* [WF(OH)4(H2O)]− in water, octahedral, triplet: B3LYP-D4/C-PCM with no outer waters highest harmonic wavenumber 3818 cm-1